Calculated properties

r²SCAN predicts that Y2AlTe2Cl5 (C2/m) has an average volume per atom of 33.3 Å3/atom. r2SCAN+rVV10 gives the lutetium niobium oxide LuNbO3 (Ima2) an average volume per atom of 12.2 Å3/atom.